DFT (PBEsol) predicts that the (110) surface plane of rock salt cadmium oxide (6.8-Å-thick slab) has a work function Φ of 5.1 eV. DFT (r2SCAN) gives the (110) surface plane of zinc blende silicon carbide (H-terminated 15.5 Å slab) an EA of 3.2 eV. PW91 gives substitutional La on the Hf site (8-fold site) in TiHf3O8 (Fmm2) (1 in every 6 substituted) a computed largest spacing between adjacent energy levels near the Fermi level of 3.429 eV and a computed gap between the highest occupied and lowest unoccupied levels of 0.000 eV. DFT (PBE) gives the (100) surface plane of ZnMg5O6 (C2/m) (19.0-Å-thick slab) (remark: doubtful: it includes the strain energy of another functional's geometry) an E_surf of 0.8 J m⁻². DFT-LDA gives Ga2AsBr (Pmn21) an average volume per atom of 27 Å^3/atom. rSCAN gives Pd5La (P6/mmm) a density of states N(E) averaged over approximately EF ± 0.4 eV of 0.694 states/eV per atom. DFT (PBEsol) gives AlBNAs (Cm) ((10-10) biaxial strain ε∥ = -1.5%, ordered-cell indexing) a lattice parameter a of 5.662 Å, a cell parameter along the b axis of 3.200 Å and a cell length c of 5.674 Å. DFT (PBEsol) predicts that Pd6CoNi (P4/mmm) has an average volume per atom of 14 Å^3/atom. hybrid DFT (HSE06) gives Ti2ZrHfSe8 (Pm) a computed largest spacing between adjacent energy levels near the Fermi level of 1.144 eV and a computed gap between the highest occupied and lowest unoccupied levels of 1.144 eV. DFT (PBE) gives the neutral O interstitial in Ti8C5 (R-3m) (vs. pure elements, 26 atoms/cell) a formation energy of -5.6 eV. HSE06@PBE predicts that SnSiC2 (P-4m2) has a computed largest spacing between adjacent energy levels near the Fermi level of 1.883 eV and a computed gap between the highest occupied and lowest unoccupied levels of 1.883 eV. PBE+D3(BJ) gives substitutional S on the Se site (6-fold site) in Sb4Se3Te3 (P-1) (1 in every 9 substituted) a lattice parameter a of 4.143 Å, a cell parameter along the b axis of 7.170 Å, a cell length c of 9.976 Å, an average distance from the dopant site to its 6 nearest neighbors of 2.950 Å and a relative change in mean atomic volume of -0.681 %.